DFT results

Calculations on Cr at the Σ13 (431) symmetric tilt grain boundary about [-111] in bcc Mo (solute on the Mo site 3.5 Å away from the interface plane, boundary area of 1.01 nm² per solute atom) with r2SCAN meta-GGA (remark: this method missed its lab check) yield a ΔE_seg (bulk Mo substitutional reference, negative = exothermic segregation) of 0.07 eV.